First-principles data

In3AlAg4Sc4 [Imm2, orthorhombic] | r2SCAN+SOC | density of states within about 0.4 eV of the Fermi energy 0.645 states/eV per atom | mixing energy relative to ScAgIn and ScAgAl in the P-6m2 structure 2.858 meV per atom
Nb2Co2NiAl [P2/m] | vdW-DF-cx | density of states within about 0.4 eV of the Fermi energy 0.887 states/eV per atom
CuTi3N2 [P63/mmc, hexagonal] | DFT (PBEsol) | density of states within about 0.4 eV of the Fermi energy 0.629 states/eV per atom | G_VRH 84.07 GPa | VRH Young's modulus 220.4 GPa | second-order elastic constant C11 353.0 GPa | second-order elastic constant C12 119.9 GPa | second-order elastic constant C13 131.9 GPa
Pt3Pd3La4Li2 [I4/mmm, tetragonal] | DFT (PBEsol) | density of states within about 0.4 eV of the Fermi energy 0.405 states/eV per atom
Ni2BaGe2 [Fmmm, orthorhombic] | BEEF-vdW | density of states within about 0.4 eV of the Fermi energy 0.638 states/eV per atom
AlAgNi2 [Fmmm, orthorhombic] | DFT-LDA | density of states within about 0.4 eV of the Fermi energy 0.429 states/eV per atom
CaCu2Si2N [Fmmm] | DFT (PBEsol) | density of states within about 0.4 eV of the Fermi energy 0.273 states/eV per atom
MoV [Pm-3m, cubic], 1/1 SL | OFR2 | density of states within about 0.4 eV of the Fermi energy 0.855 states/eV per atom
B2 RuZr [Pm-3m] | DFT (PBEsol) | density of states within about 0.4 eV of the Fermi energy 0.377 states/eV per atom | highest zone-center phonon frequency of the computed cell 228.2 cm⁻¹
MnFeSi4 [P4/mmm] | DFT (PBEsol) | density of states within about 0.4 eV of the Fermi energy 0.541 states/eV per atom | spin polarization near E_F -8.48 % | maximum atom-resolved spin moment 0.247 Bohr magnetons
Al3Au2Sr [P6/mmm, hexagonal] | r2SCAN+SOC | density of states within about 0.4 eV of the Fermi energy 0.324 states/eV per atom
Ru3FeSi4 [Im-3m, cubic] | DFT-LDA (remark: doubtful: the average over energy may be far from the value at the Fermi level itself, and can even change the other way) | density of states within about 0.4 eV of the Fermi energy 0.234 states/eV per atom
ZnWNbTa [I4/mmm, tetragonal] | r2SCAN+SOC | density of states within about 0.4 eV of the Fermi energy 0.485 states/eV per atom | mixing energy relative to Nb2WZn and Ta2WZn in the P4/mmm structure 2.501 meV per atom
PdCoMn4Mo6 [I4/mmm, tetragonal] | DFT (r2SCAN) | density of states within about 0.4 eV of the Fermi energy 0.812 states/eV per atom
Ga2Ag2ScZr [C2/m, monoclinic] | hybrid DFT (HSE06) | density of states within about 0.4 eV of the Fermi energy 0.515 states/eV per atom | mixing energy relative to ScAgGa and ZrAgGa in the P63/mmc structure 1.684 meV per atom
4Hb-TaS2 [P63/mmc] | MVS | density of states within about 0.4 eV of the Fermi energy 0.502 states/eV per atom
Ti2Ni2BaO7 [I4/mmm, tetragonal] | AM05 (remark: not the ground state) | density of states within about 0.4 eV of the Fermi energy 0.276 states/eV per atom | spin polarization near E_F -6.74 % | maximum atom-resolved spin moment 1.384 Bohr magnetons
LaScNi2Ga2 [C2/m] | hybrid DFT (HSE06) | density of states within about 0.4 eV of the Fermi energy 0.602 states/eV per atom
Au2LaSi2 [Fmmm, orthorhombic] | r2SCAN+SOC | density of states within about 0.4 eV of the Fermi energy 0.261 states/eV per atom
TaWGeSi3 [P4mm] | hybrid DFT (HSE06) | density of states within about 0.4 eV of the Fermi energy 0.184 states/eV per atom
Nb2Mo2Se5Te3 [P3m1] | mTASK | density of states within about 0.4 eV of the Fermi energy 0.102 states/eV per atom | spin polarization near E_F -53.36 % | maximum atom-resolved spin moment 0.773 Bohr magnetons
Al6Ni2WNb3 [R3m, rhombohedral] | DFT (r2SCAN) | density of states within about 0.4 eV of the Fermi energy 0.435 states/eV per atom | highest zone-center phonon frequency of the computed cell 558.5 cm⁻¹ | mixing energy relative to W2NiAl3 and Nb2NiAl3 in the R-3m structure -13.05 meV per atom
Fe3CoNi [Cmcm] | hybrid DFT (HSE06) (remark: doubtful: it relaxed to a cell whose proportions differ from the given one's by over 8%) | density of states within about 0.4 eV of the Fermi energy 0.276 states/eV per atom | spin polarization near E_F -20.92 % | maximum atom-resolved spin moment 3.195 Bohr magnetons | mixing energy relative to Fe3Co2 and Fe3Ni2 in the Fmmm structure 25.50 meV per atom
PbTi10Si [C2/m, monoclinic] | DFT (PBEsol) (remark: doubtful: it relaxed to a cell whose proportions differ from the given one's by over 8%) | density of states within about 0.4 eV of the Fermi energy 1.324 states/eV per atom
Zr3Ge2Sn [P3m1, trigonal] | optB88-vdW | density of states within about 0.4 eV of the Fermi energy 0.720 states/eV per atom
Au3ScLuLa [I4/mmm, tetragonal] | hybrid DFT (HSE06) | density of states within about 0.4 eV of the Fermi energy 0.591 states/eV per atom
Ga2Ni9Ge [P-3m1, trigonal] | DFT (r2SCAN) | density of states within about 0.4 eV of the Fermi energy 0.624 states/eV per atom | spin polarization near E_F -45.79 % | highest zone-center phonon frequency of the computed cell 295.4 cm⁻¹ | maximum atom-resolved spin moment 0.300 Bohr magnetons | mixing energy relative to Ni3Ge and Ni3Ga in the Pm-3m structure -0.165 meV per atom
AlMo2VC2 [P63/mmc, hexagonal] | LAK | density of states within about 0.4 eV of the Fermi energy 0.596 states/eV per atom
Au10SnGe [P-1] | HSE12 | density of states within about 0.4 eV of the Fermi energy 0.254 states/eV per atom | mixing energy relative to Au5Ge and Au5Sn in the C2/m structure -0.422 meV per atom
Ti6NbMoGe4 [C2/m] | DFT (r2SCAN) | density of states within about 0.4 eV of the Fermi energy 0.691 states/eV per atom
Mo2TiWTe8 [Pmm2, orthorhombic] | vdW-DF-cx (remark: doubtful: the cell's symmetry or starting geometry may have kept it from a lower structure) | density of states within about 0.4 eV of the Fermi energy 0.489 states/eV per atom
W3Te4 [P63/m, hexagonal], uniaxial strain ε = -1.5% along [1-100] | SOGGA | density of states within about 0.4 eV of the Fermi energy 0.548 states/eV per atom | strain energy E_s 1.767 meV per atom | axial stress under uniaxial loading (tensile positive) -1.665 GPa